First-principles data

the Ca-Ir-Al compound CaIr₂Al₃ [Cmcm] was studied in r²SCAN, where its permittivity at 633 nm (ε1) equals -6.3 and its permittivity at 633 nm (ε2) equals 10.

Within r²SCAN, the Mg-Zn-Ga compound MgZn₂Ga₅ [Immm] is found to have a permittivity at 633 nm (ε1) of -37 and a permittivity at 633 nm (ε2) of 35.

Within r²SCAN, the Ca-Pd-Au compound CaPdAu₃ [Cmcm] is found to have a permittivity at 633 nm (ε1) of -5.0 and a permittivity at 633 nm (ε2) of 16.

the Co-Be compound CoBe₅ [F4̄3m] was studied in r²SCAN, where its permittivity at 633 nm (ε1) equals 9.0 and its permittivity at 633 nm (ε2) equals 16.

Within r²SCAN, the Y-Ni-Sn compound Y₃NiSn₅ [P6̄2m] is found to have a permittivity at 633 nm (ε1) of -2.7 and a permittivity at 633 nm (ε2) of 21.

Rh₂PtSb (rhodium platinum antimonide) [Immm] was studied in r²SCAN, where its permittivity at 633 nm (ε1) equals -6.3 and its permittivity at 633 nm (ε2) equals 26.

Within r²SCAN, D019 Ir₃W [P6₃/mmc] is found to have a permittivity at 633 nm (ε1) of 16 and a permittivity at 633 nm (ε2) of 30.

Within r²SCAN, Nb3GaC2 [P63/mmc] is found to have a permittivity at 633 nm (ε1) of -1.1 and a permittivity at 633 nm (ε2) of 35.

Within r²SCAN, Sc₂WRu₅B₂ (scandium tungsten ruthenium boride) [P4/mbm] is found to have a permittivity at 633 nm (ε1) of 19 and a permittivity at 633 nm (ε2) of 26.

the Sr-Pt-Ga compound Sr₂PtGa₃ [P6₃/mmc] was studied in r²SCAN, where its permittivity at 633 nm (ε1) equals -3.1 and its permittivity at 633 nm (ε2) equals 16.

PdAgAl2 [Fm-3m] was studied in r²SCAN, where its permittivity at 633 nm (ε1) equals 0.18 and its permittivity at 633 nm (ε2) equals 21.

the Zr-Zn-Sn compound Zr₆Zn₅Sn [Immm] was studied in r²SCAN, where its permittivity at 633 nm (ε1) equals 0.29 and its permittivity at 633 nm (ε2) equals 18.

Mg2Ni2Cu [P4/mbm] was studied in r²SCAN, where its permittivity at 633 nm (ε1) equals -0.83 and its permittivity at 633 nm (ε2) equals 21.

Within r²SCAN, the Mg-Rh-Ga compound Mg₃RhGa₄ [C2/m] is found to have a permittivity at 633 nm (ε1) of -6.6 and a permittivity at 633 nm (ε2) of 23.

Within r²SCAN, the La-V-Sn compound LaVSn₃ [P6₃/mmc] is found to have a permittivity at 633 nm (ε1) of 4.7 and a permittivity at 633 nm (ε2) of 32.

MnB₂ (manganese diboride) [Pmmn] was studied in r²SCAN, where its permittivity at 633 nm (ε1) equals 13 and its permittivity at 633 nm (ε2) equals 19.

the La-Mg-Sn compound LaMg₅Sn₂ [Immm] was studied in r²SCAN, where its permittivity at 633 nm (ε1) equals -1.4 and its permittivity at 633 nm (ε2) equals 21.

the Ca-Y-In compound CaY₂In₉ [P4/mmm] was studied in r²SCAN, where its permittivity at 633 nm (ε1) equals -23 and its permittivity at 633 nm (ε2) equals 25.

NiPt [P4/nmm] was studied in r²SCAN, where its permittivity at 633 nm (ε1) equals -17 and its permittivity at 633 nm (ε2) equals 19.

Within r²SCAN, the V-Mo-Fe compound V₃Mo₂Fe [P4/mmm] is found to have a permittivity at 633 nm (ε1) of -1.7 and a permittivity at 633 nm (ε2) of 31.

Within r²SCAN, the Fe-Ni-Au compound FeNi₂Au [Pmmm] is found to have a permittivity at 633 nm (ε1) of -12 and a permittivity at 633 nm (ε2) of 25.

the Zr-Nb-Ru compound Zr₂NbRu [P4/mmm] was studied in r²SCAN, where its permittivity at 633 nm (ε1) equals -1.1 and its permittivity at 633 nm (ε2) equals 19.

Within r²SCAN, the Mg-Ir-Al compound MgIrAl₅ [P4/mmm] is found to have a permittivity at 633 nm (ε1) of -7.9 and a permittivity at 633 nm (ε2) of 38.

NiAl (nickel monoaluminide) [C2/m] was studied in r²SCAN, where its permittivity at 633 nm (ε1) equals -5.0 and its permittivity at 633 nm (ε2) equals 14.

Within r²SCAN, Y5MgZn4 [P4/mmm] is found to have a permittivity at 633 nm (ε1) of 0.74 and a permittivity at 633 nm (ε2) of 17.

Within r²SCAN, the Fe-Ni compound Fe₃Ni [I4/mmm] is found to have a permittivity at 633 nm (ε1) of -6.8 and a permittivity at 633 nm (ε2) of 23.

Heusler Co₂MnSn was studied in r²SCAN, where its permittivity at 633 nm (ε1) equals 15 and its permittivity at 633 nm (ε2) equals 12.

Within r²SCAN, the Ca-Mg-Au compound CaMg₂Au₂ [I4/mmm] is found to have a permittivity at 633 nm (ε1) of -14 and a permittivity at 633 nm (ε2) of 13.

Within r²SCAN, SnMo6Se8 [R-3] is found to have a permittivity at 633 nm (ε1) of 15 and a permittivity at 633 nm (ε2) of 12.

Within r²SCAN, Sc₂Rh₅Ge (scandium rhodium germanide) [Pbam] is found to have a permittivity at 633 nm (ε1) of 10 and a permittivity at 633 nm (ε2) of 24.

Within r²SCAN, the Zr-Ni-Pt compound ZrNi₂Pt [I4̄m2] is found to have a permittivity at 633 nm (ε1) of 12 and a permittivity at 633 nm (ε2) of 23.

Within r²SCAN+rVV10, BaPd₂BiSb (barium palladium bismuth antimonide) [P2₁/m] is found to have a permittivity at 633 nm (ε1) of -5.3 and a permittivity at 633 nm (ε2) of 7.4.